Calculations on holes in BaCu2SnS4 (space group P3121) with HSE06 + spin-orbit coupling yield a maximum S²σ/τ at 300 K of 5.2 ×10¹⁰ W/(m K² s), a maximum S²σ/τ at 600 K of 13 ×10¹⁰ W/(m K² s) and a maximum S²σ/τ at 900 K of 20 ×10¹⁰ W/(m K² s).
With r2SCAN + spin-orbit coupling, we obtain for holes in SrTeSe2 (space group Pm) (remark: The undoped crystal's own electrons and holes change the coefficient by 10 μV/K or more up to 10¹⁸ per cm³ at 600 K and up to 10¹⁹ at 900 K, and the second set's often at heavier doping and lower temperature too. Those values, of which some even have their sign reversed, hang on the gap, and on giving electrons and holes the same relaxation time. r2SCAN usually makes a gap too narrow. HSE06 gives these bands a gap of 0.78 eV) a maximum S²σ/τ at 300 K of 5.4 ×10¹⁰ W/(m K² s), a maximum S²σ/τ at 600 K of 16 ×10¹⁰ W/(m K² s) and a maximum S²σ/τ at 900 K of 23 ×10¹⁰ W/(m K² s).
With HSE06 + spin-orbit coupling, we obtain for electrons in the conduction band of Ga4HgP4Se (space group No. 160) a peak thermoelectric power factor per relaxation time at 300 K for a thermopower magnitude of 100 μV/K or more of 16 ×10¹⁰ W/(m K² s).
Calculations on valence-band holes in Ti3O3N2 (space group No. 8) with r2SCAN + spin-orbit coupling yield a maximum S²σ/τ at 300 K of 12 ×10¹⁰ W/(m K² s), a maximum S²σ/τ at 600 K of 29 ×10¹⁰ W/(m K² s) and a maximum S²σ/τ at 900 K of 40 ×10¹⁰ W/(m K² s).
With r2SCAN + spin-orbit coupling, we obtain for valence-band holes in lithium ammonium monofluorophosphate (NH4LiPO3F) (space group No. 14) (remark: The holes are so heavy that they may hop rather than move in bands, which the calculation assumes) a maximum S²σ/τ at 300 K of 4.6 ×10¹⁰ W/(m K² s), a maximum S²σ/τ at 600 K of 5.2 ×10¹⁰ W/(m K² s) and a maximum S²σ/τ at 900 K of 4.9 ×10¹⁰ W/(m K² s).
With HSE06 + spin-orbit coupling, we obtain for electrons in the conduction band of In2AuCuSe4 (space group No. 121) a maximum S²σ/τ at 300 K of 0.78 ×10¹⁰ W/(m K² s), a maximum S²σ/τ at 600 K of 2.1 ×10¹⁰ W/(m K² s) and a maximum S²σ/τ at 900 K of 4.4 ×10¹⁰ W/(m K² s).
Calculations on electrons in the conduction band of Bi4Se5S (space group No. 12) with HSE06 + spin-orbit coupling yield a peak thermoelectric power factor per relaxation time at 300 K for a thermopower magnitude of 100 μV/K or more of 3.5 ×10¹⁰ W/(m K² s).
Calculations on electrons in the conduction band of orthorhombic distrontium silicide with HSE06 + spin-orbit coupling yield a peak thermoelectric power factor per relaxation time at 300 K for a thermopower magnitude of 100 μV/K or more of 2.7 ×10¹⁰ W/(m K² s) and a peak thermoelectric power factor per relaxation time at 600 K for a thermopower magnitude of 100 μV/K or more of 8.9 ×10¹⁰ W/(m K² s).